{"compound": "F⁻-assisted aqueous reaction SiF3-N(SiH3)2 + H2O (Si–N cleavage, silicon nitride cluster model)", "system": "with 3 extra explicit solvent waters and 1 molar etchant, a second alternative (associative) to the lowest-lying pathway found", "method": "ωB97M-V/C-PCM//B3LYP-D4", "remark": "this method missed its lab check; rough, as a constrained structure stands in for a saddle; ωB97M-V's Si-N barriers are far below those from measured etch rates", "Gibbs free energy barrier at 25 °C (largest rise from the reactants or any preceding minimum) [kJ mol⁻¹]": 40.8}
{"compound": "solution-phase oxidation by ClO⁻ of the Si–Si linkage in SiH2F–SiH3 (a cluster mimicking silicon, with water as solvent)", "system": "with 3 more explicit water molecules and 1 mol dm⁻³ etchant, oxidation in more than one step, not the most favourable route found", "method": "LC-ωPBE-D3(BJ)/SMD//B3LYP-D4", "remark": "this method missed its lab check; only the oxidant's O transfer was searched, and its Cl transfer may be much faster", "Gibbs free energy barrier at 25 °C (largest rise from the reactants or any preceding minimum) [kJ mol⁻¹]": 73.5}
{"compound": "Si–C bond cleavage in the low-k organosilicate cluster model Si(OSiH3)2(OH)–CH3 by two HF molecules in aqueous solution", "system": "with 3 extra waters treated explicitly, 1 mol L⁻¹ preassembled etchant, via an associative path other than the lowest path identified", "method": "LC-ωPBE-D3(BJ)/SMD//B3LYP-D4", "remark": "this method missed its lab check", "Gibbs free energy barrier at 25 °C (largest rise from the reactants or any preceding minimum) [kJ mol⁻¹]": 182.9}
{"compound": "OH⁻ attack on Si(OH)3-F in water leading to Si–F cleavage", "system": "extra explicit waters: 4, etchant: 1 M, mechanism: associative", "method": "LC-ωPBE-D3(BJ)/SMD//B3LYP-D4", "remark": "this method missed its lab check", "Gibbs free energy barrier at 25 °C (largest rise from the reactants or any preceding minimum) [kJ mol⁻¹]": 44.2, "decadic logarithm of the Eyring–Polanyi rate per bond in s⁻¹ at 25 °C with etchant at 1 mol dm⁻³": 5.1}
{"compound": "Ge–Si bond-breaking reaction in the etching of SiGe by aqueous OH⁻ with N(CH3)4⁺, modeled by the GeH(SiH3)(OH)-SiH3 cluster", "system": "3 more waters included explicitly, 1 mol dm⁻³ etchant with its components already associated, proceeds directly with no adduct", "method": "r2SCAN-D4/SMD//B3LYP-D4", "remark": "this method missed its lab check; ωB97M-V's barriers for Ge and SiGe are far above those from measured etch rates", "Gibbs free energy barrier at 25 °C (largest rise from the reactants or any preceding minimum) [kJ mol⁻¹]": 90.6, "log₁₀(k_TST/s⁻¹) per bond (25 °C, [preassociated etchant] = 1 M)": -3.1}
{"compound": "cleavage of the Ge–O bond by HF in water for the Ge(OH)-OGeOH cluster model of GeO", "system": "3 additional explicit water molecules, 1 M etchant, associative pathway, not the lowest path found", "method": "ωB97M-V/C-PCM//B3LYP-D4", "remark": "this method missed its lab check; rough, as a constrained structure stands in for a saddle", "Gibbs free energy barrier at 25 °C (largest rise from the reactants or any preceding minimum) [kJ mol⁻¹]": 36.4}
{"compound": "hydrolysis of the Si–Si bond in the SiGe cluster model SiF3-Si(SiH3)2GeH3 in aqueous solution", "system": "pure water, 3 explicit water molecules added, via the associative pathway", "method": "ωB97M-V/C-PCM//B3LYP-D4", "remark": "this method missed its lab check", "Gibbs free energy barrier at 25 °C (largest rise from the reactants or any preceding minimum) [kJ mol⁻¹]": 86.0, "base-10 logarithm of the per-bond Eyring rate (s⁻¹) in neat water at 25 °C": -2.3}
{"compound": "aqueous Ge–O bond hydrolysis in the SiGe oxide cluster model Ge(OH)3-OSiH3", "system": "pure water, 4 explicit water molecules added, via the associative pathway", "method": "ωB97M-V/C-PCM//B3LYP-D4", "remark": "this method missed its lab check", "Gibbs free energy barrier at 25 °C (largest rise from the reactants or any preceding minimum) [kJ mol⁻¹]": 60.4, "base-10 logarithm of the per-bond Eyring rate (s⁻¹) in neat water at 25 °C": 2.2}
{"compound": "aqueous cleavage of the Hf-O bond of Hf(OH)3-OAl(OH)2(H2O) (a cluster model of doped or mixed HfO2) by water", "system": "extra explicit H2O: 3, medium: pure water, reaction: hydrolysis", "method": "ωB97M-V/SMD//B3LYP-D4", "remark": "this method missed its lab check; the metal has fewer neighbors than in many solids, so may react far more easily than its film; the metal may hold too few waters; ωB97M-V's barriers on metals are below measured ones; forms with a further bridge, which can be much lower, were left out", "Gibbs free energy barrier at 25 °C (largest rise from the reactants or any preceding minimum) [kJ mol⁻¹]": 55.0, "base-10 logarithm of the per-bond Eyring rate (s⁻¹) in neat water at 25 °C": 3.2}
{"compound": "H2F3⁻ attack on cluster-modeled low-k organosilicate (Si(CH3)2(OH)-OSi(OH)3) in water with Si-O bond rupture", "system": "extra explicit waters: 3, etchant: 1 M, mechanism: associative", "method": "LC-ωPBE-D3(BJ)/SMD//B3LYP-D4", "remark": "this method missed its lab check", "Gibbs free energy barrier at 25 °C (largest rise from the reactants or any preceding minimum) [kJ mol⁻¹]": 74.8, "decadic logarithm of the Eyring–Polanyi rate per bond in s⁻¹ at 25 °C with etchant at 1 mol dm⁻³": -0.3}
{"compound": "the aqueous cleavage of the Si-Si bond of SiH3-SiH3 (a cluster model of silicon) by OH⁻", "system": "no further explicit waters, etchant at 1 mol/L, associative path", "method": "LC-ωPBE-D3(BJ)/SMD//B3LYP-D4", "remark": "this method missed its lab check; the vibrations don't confirm a saddle; with so few waters the barrier may be far off", "Gibbs free energy barrier at 25 °C (largest rise from the reactants or any preceding minimum) [kJ mol⁻¹]": 33.1, "decadic logarithm of the Eyring–Polanyi rate per bond in s⁻¹ at 25 °C with etchant at 1 mol dm⁻³": 7.0}
{"compound": "aqueous reaction in which ethaneperoxoic acid oxidizes SiH2(OH)-H at its Si–H bond", "system": "3 additional explicit water molecules, 1 M etchant, stepwise oxidation", "method": "r2SCAN-D4/SMD//B3LYP-D4", "remark": "this method missed its lab check", "Gibbs free energy barrier at 25 °C (largest rise from the reactants or any preceding minimum) [kJ mol⁻¹]": 53.0, "decadic logarithm of the Eyring–Polanyi rate per bond in s⁻¹ at 25 °C with etchant at 1 mol dm⁻³": 3.5}
{"compound": "the aqueous cleavage of the Si-C bond of SiF3-CH2SiH3 (a cluster model of SiC or SiCO) by two HF", "system": "3 further explicit waters, etchant at 1 mol/L, its parts already together, associative path", "method": "DLPNO-CCSD(T)/CBS//B3LYP-D4 plus ωB97M-V/SMD solvation", "remark": "this method missed its lab check", "Gibbs free energy barrier at 25 °C (largest rise from the reactants or any preceding minimum) [kJ mol⁻¹]": 153.0, "log₁₀(k_TST/s⁻¹) per bond (25 °C, [preassociated etchant] = 1 M)": -14.0}
{"compound": "hydrolysis of the Si–Ge bond in the SiGe cluster model Si(GeH3)(OH)2-GeH3 by H2O in aqueous solution", "system": "pure water, 2 explicit water molecules added, via the associative pathway", "method": "ωB97M-V/SMD//B3LYP-D4", "remark": "this method missed its lab check; ωB97M-V's barriers for Ge and SiGe are far above those from measured etch rates", "Gibbs free energy barrier at 25 °C (largest rise from the reactants or any preceding minimum) [kJ mol⁻¹]": 79.5, "base-10 logarithm of the per-bond Eyring rate (s⁻¹) in neat water at 25 °C": -1.1}
{"compound": "aqueous reaction of the HF2⁻ ion with SnF3-NHSn(OH)3 (a model cluster for the oxidised surface of tin nitride) that breaks the Sn–N bond", "system": "3 additional explicit water molecules, 1 M etchant, alternative to the lowest pathway found, incoming group binds to the metal first", "method": "ωB97M-V/C-PCM//B3LYP-D4", "remark": "this method missed its lab check; the metal has fewer neighbors than in many solids, so may react far more easily than its film; the metal may hold too few waters; ωB97M-V's barriers on metals are below measured ones; forms with a further bridge, which can be much lower, were left out", "Gibbs free energy barrier at 25 °C (largest rise from the reactants or any preceding minimum) [kJ mol⁻¹]": 119.5}
{"compound": "cleavage of the Si–Si bond in the Si cluster model Si(SiH3)F2-SiH3 by aqueous F⁻", "system": "extra explicit waters: 6, etchant: 1 M, mechanism: associative", "method": "ωB97M-V/SMD//B3LYP-D4", "remark": "this method missed its lab check", "Gibbs energy of activation at 25 °C taken as the largest increase from the reactants or any preceding minimum on or off the reaction path [kJ mol⁻¹]": 60.9, "decadic logarithm of the Eyring–Polanyi rate per bond in s⁻¹ at 25 °C with etchant at 1 mol dm⁻³": 2.1, "log_10 of the second-order transition-state theory rate constant per bond in M⁻¹ s⁻¹ (25 °C, dilute limit)": 5.2}